DFT results

At the RPBE ΔSCF on r2SCAN+rVV10 geometries level, a surface Ir atom (bonded to 9 Ir, and to N of the adsorbate; 0.2 Å above the adsorbate-free surface's top heavy atom) beside reacted ZrCp(NMe2)3 (split into C9H17N2Zr (on Ir) and C2H6N (on Ir)) on pristine iridium (111) substrate (surface coverage 0.98 nm⁻²) (remark: its lab check passed, but had no case like this; other products may be lower) shows a core-level Ir 4f7/2 binding energy (from the Fermi level, calibrated to one measured line) of 60.91 eV and a core-level Ir 4f7/2 binding-energy shift (relative to the substrate's own line) of 0.10 eV.